The Cd_Ga-P_N complex in wurtzite GaN [P6₃mc] (charge 0, spin 1/2, about Cs symmetry, nucleus: Ga with 4 N at 1.92 to 1.96 Å, 5.04 Å from the atom with the most spin, mean of 2 alike) was studied in r²SCAN on HSE06 geometries (remark: rough, as it's sensitive to the k-mesh; the isotropic part lacks core polarization; in a test radical the isotropic part was over 25% off the all-electron value), where its isotropic ⁶⁹Ga hyperfine coupling a equals -13.8 MHz and its axial ⁶⁹Ga hyperfine coupling b (A∥ = a + 2b) equals 2.02 MHz. The In_Ga-Mg_Ga complex in β-Ga₂O₃ [C2/m] (charge +1, spin 1, on the Ga site with 6 O at a mean 2.00 Å and the Ga site with 6 O at a mean 2.00 Å, about C1 symmetry, nucleus: Ga with 6 O at 1.93 to 2.10 Å, 4.93 Å from the atom with the most spin) was studied in PBEsol on HSE06 geometries (remark: the isotropic part lacks core polarization), where its isotropic ⁶⁹Ga hyperfine coupling a equals -21.5 MHz and its axial ⁶⁹Ga hyperfine coupling b (A∥ = a + 2b) equals 0.20 MHz.